According to r2SCAN+rVV10, Zn4TeS3 [R3m] has a r2SCAN-BTE κl ∥ a at 300 K of 12.77 W/m-K, a BTE-calculated b-direction phonon thermal conductivity κph at 300 K in r2SCAN of 12.77 W/m-K, a κL,c(300 K) from DFT (r2SCAN) + phonon BTE of 8.93 W/m-K, a Λ at κ_cum/κL = 0.5 (r2SCAN phonon BTE, 300 K) of 157.2 nm, an average LTC at 300 K excluding isotope scattering, from r2SCAN Boltzmann transport calculations of 12.01 W/m-K and a four-phonon (4ph) share of scattering among the phonons responsible for heat transport at 300 K from the Peierls–Boltzmann equation in r2SCAN of 15.0 %.

At the Boltzmann equation in the hybrid HSE06 level, BeZnGe2As4 [I-42m] shows a κC/(κP + κC) at 300 K (phonon BTE, HSE06) of 0.27 % and an average phonon broadening relative to mode frequency at 300 K from the BTE with the HSE06 hybrid functional of 0.38 %.

At the HSE06 level, NaMgBO3 [C2/c] shows a calculated minimum vertical gap between the valence and conduction bands of 5.54 eV, a mass density of 2.94 g/cc and an energy above the lowest-energy combination of other phases of 3 meV atom⁻¹.

At the r²SCAN level, Ga4GeSb2Se [I-42m] (temperature: 300, carriers: holes, doping: 19) shows a calculated band gap with SOC of 0.21 eV.

According to r²SCAN, BaMgSbF [P4/nmm] has a r2SCAN-BTE κl ∥ a at 300 K of 4.31 W/m-K, a BTE-calculated b-direction phonon thermal conductivity κph at 300 K in r2SCAN of 4.31 W/m-K, a κL,c(300 K) from DFT (r2SCAN) + phonon BTE of 2.49 W/m-K, a Λ at κ_cum/κL = 0.5 (r2SCAN phonon BTE, 300 K) of 23.0 nm, an average LTC at 300 K excluding isotope scattering, from r2SCAN Boltzmann transport calculations of 3.77 W/m-K and a four-phonon (4ph) share of scattering among the phonons responsible for heat transport at 300 K from the Peierls–Boltzmann equation in r2SCAN of 7.8 %.

According to r²SCAN, a MgHfIr2(110) slab [Fm-3m] has an E_vac − EF of 4.44 eV.

At the r²SCAN level, Ba2Fe2OS2F2 [I4/mmm] shows a mass density of 5.17 g/cc and an energy above the lowest-energy combination of other phases of 39 meV atom⁻¹.

At the HSE06 level, NaP4N7 [C2/c] shows a calculated bandgap of 5.82 eV.

At the r²SCAN level, CoCr2Se4 [C2/m] shows an atomic volume of 19.0 Å³ per atom.

According to r²SCAN, SrCu2O3 [Cmmm] has an incompressibility of 108 GPa.

According to r2SCAN+D4, NO3Cl [P212121] has an incompressibility of 9 GPa.

At the Boltzmann equation in r2SCAN level, BaTi6O13 [P-1] shows a Wigner coherence term as a fraction of the total lattice thermal conductivity at 300 K (r2SCAN, Boltzmann transport) of 35.97 %, a ratio of κL in the most conductive direction to that in the least conductive at 300 K (Boltzmann transport, r²SCAN) of 1.19, a r2SCAN phonon thermal conductivity κph in the direction of poorest heat conduction at 300 K of 2.14 W/m-K, an average phonon linewidth-to-frequency ratio at 300 K from the Boltzmann transport equation with r2SCAN of 3.75 % and an average κL at 300 K (BTE, r2SCAN) of 2.33 W/m-K.